Simulation summary

* ordered Ga0.5Al0.5N, (010) surface slab, ~8 Å thick: r2SCAN electron affinity 2.65 eV
* SnSi6C4Ge3 (space group Cm, monoclinic), neutral Si vacancy (V(Si)) (site 3 of 6), 42-atom supercell: HSE06 density of states within about 0.4 eV of the Fermi level 0.110 states/eV per atom
* Sr2HfZrO6 (space group I4/m): WC (remark: doubtful: it includes the strain energy of another functional's geometry) energy of mixing from SrHfO3 and SrZrO3 in the I4/mcm structure -0.106 meV/atom
* Y2Sc2BBr5 (space group C2/m), neutral Y-on-Sc antisite, 30-atom cell, from the pure elements: LDA (remark: doubtful: it includes the strain energy of another functional's geometry) defect formation energy -0.22 eV
* ScNi2P2 (space group I4/mmm), (100) surface, 5.6 Å film: PBEsol density of states within about 0.2 eV of the Fermi level 0.658 states/eV per atom
* AcCuF6 (space group R-3m, rhombohedral), (11-20) surface, slab thickness = 10.7 Å: SevenNet-0 (machine-learned potential) surface energy 0.28 J/m2
* FeZn2Al6 (space group P-62m, hexagonal), neutral Zn-on-Al antisite (Zn(Al)) (13-fold site), 27-atom supercell: HSE06 density of states within about 0.4 eV of the Fermi level 0.318 states/eV per atom
* MnTe2 (space group P-3m1, trigonal): HSEsol net moment 1.03 μB/atom